Calculated properties

According to PBEsol on r2SCAN geometries, Cd in solid solution in Mo₃Si [#223] (rich limits set by the pure elements or spontaneous vacancies, ignoring other compounds) (remark: the same calculation in r2SCAN missed its lab check; this route is in doubt) has an equilibrium activation energy of diffusion by Mo vacancies, from its most stable site (Mo-rich) of 6.36 eV and an equilibrium activation energy of diffusion by Mo vacancies, from its most stable site (Si-rich) of 3.90 eV.

According to DFT-r2SCAN, dissolved Os in Mo3Al [Pm-3n] (rich limits set by the pure elements or spontaneous vacancies, ignoring other compounds) (remark: this method missed its lab check; this route is in doubt) has an equilibrium activation energy of diffusion by Mo vacancies, from its most stable site (Mo-rich) of 6.52 eV and an equilibrium activation energy of diffusion by Mo vacancies, from its most stable site (Al-rich) of 6.18 eV.

According to DFT-r2SCAN, Na in solid solution in MoP [#187] (rich limits set by the pure elements or spontaneous vacancies, ignoring other compounds) (remark: this method missed its lab check; this route is in doubt) has an equilibrium activation energy of diffusion by Mo vacancies, from its most stable site (Mo-rich) of 6.02 eV and an equilibrium activation energy of diffusion by Mo vacancies, from its most stable site (P-rich) of 4.61 eV.

According to optB86b-vdW on r2SCAN geometries, Na in solid solution in MoC [#187] (rich limits set by the pure elements or spontaneous vacancies, ignoring other compounds) (remark: the same calculation in r2SCAN missed its lab check; this route is in doubt) has an equilibrium activation energy of diffusion by Mo vacancies, from its most stable site (Mo-rich) of 8.41 eV and an equilibrium activation energy of diffusion by Mo vacancies, from its most stable site (C-rich) of 7.96 eV.